Calculated properties

Compound & Case & Functional & Remark & Result \\
\hline
a-HfO₂/a-Al₂O₃ stack & interstitial H (charge -1; 2.3 Å into the amorphous HfO2 from the interface; nearest its centre are H at 0.0 Å, Hf at 2.0 Å and Hf at 2.0 Å) in a stack & PBEsol on HSE06 geometries & atoms' shifts narrowly missed their lab check; one small model of the interface & defect-induced chemical shift of the oxygen 1s binding energy (initial state, one atom, higher-valued of 2 environments at 3.6 Å from the defect centre) -0.30 eV; defect-induced initial-state Al 2p CLS of a single atom at 3.7 Å from the centre of the defect -0.19 eV; defect-induced initial-state Hf 4f CLS of a single atom at 3.7 Å from the centre of the defect -0.33 eV; defect-induced initial-state O 1s CLS of a single atom at 3.7 Å from the centre of the defect -0.23 eV \\
a-SiO₂/a-InGaZnO₄ stack & Ga vacancy with added 3 H (charge 0; 3.0 Å into the amorphous InGaZnO4 from the interface; nearest its centre are H at 1.3 Å, O at 1.7 Å and Ga at 1.8 Å) in a stack & PBEsol on HSE06 geometries & atoms' shifts narrowly missed their lab check; one small model of the interface; includes a wider rearrangement of the stack; an unsure alignment; atoms move off their sites & defect-induced initial-state O 1s CLS of a single atom at 3.7 Å from the centre of the defect 0.03 eV; defect-induced initial-state In 3d CLS of a single atom at 3.8 Å from the centre of the defect -0.27 eV; defect-induced initial-state Ga 2p CLS of a single atom at 3.8 Å from the centre of the defect -0.24 eV; defect-induced initial-state O 1s CLS of a single atom at 4.2 Å from the centre of the defect -0.57 eV; defect-induced initial-state In 3d CLS of a single atom at 4.5 Å from the centre of the defect 0.15 eV; defect-induced initial-state O 1s CLS of a single atom at 4.5 Å from the centre of the defect -0.16 eV \\